Calculated properties

1. Pca2_1 Hf<sub>0.5</sub>Zr<sub>0.5</sub>O<sub>2</sub>(111) ferroelectric capacitor with Pt(111) electrodes under short-circuit boundary conditions, 6 cation planes thick, ordered alloy, fcc Pt strained to fit the film, abrupt single-domain model, polarization counted from cubic fluorite, polarized from bottom to top, with one O vacancy in the outermost layer at the top interface, one per 45 Å², neutral cell, planes counted from the interface that the polarization points away from: r2SCAN+rVV10 (remark: not checked against measurements; an electrode reconstructed) defect-induced band shift relative to the Fermi level in cation plane 2 -0.07 eV, defect-induced band shift relative to the Fermi level in cation plane 3 -0.09 eV, defect-induced band shift relative to the Fermi level in cation plane 4 -0.11 eV, defect-induced band shift relative to the Fermi level in cation plane 5 -0.13 eV